{"compound": "clean Si(100)-p(2×2) with buckled dimers", "system": "surface Si atom (bonded to 3 Si, and to O of the adsorbate; 0.7 Å below the adsorbate-free surface's top heavy atom) beside intact adsorbed SOCl2, adsorbate coverage of 0.85 per nm²", "method": "HSE06 ΔSCF on r2SCAN+rVV10 geometries", "remark": "its lab check passed, but had no case like this; at best metastable, as a reacted form is lower; a bond of the surface opens", "core-level Si 2p3/2 binding energy (from the vacuum level of the adsorbate-free surface, calibrated to one measured line) [eV]": 105.50, "core-level Si 2p3/2 binding-energy shift (relative to the substrate's own line) [eV]": 1.21}